HSE gives hexagonal ordered In1.5Al0.5O3 (P-6m2, no. 187) (-0.8% uniaxial deformation along [11-20]) an average volume per atom of 12 A^3/atom.

GGA-PBEsol predicts that rhombohedral Rb3Sc2AlSb3H3 (R3, no. 146) has a static dielectric constant κ of 11.

TASK gives orthorhombic MgPb2S3 (Immm, no. 71) a conduction-band effective mass of 0.30 m0.

r²SCAN gives Ir2Au (Fd-3m) a density of 19.53 g cm⁻³, an average nearest-neighbor distance of 2.744 Å, a lattice parameter a of 7.340 Å and a mean distance d_avg of the 6 nearest atoms from the Ir site of 2.595 Å.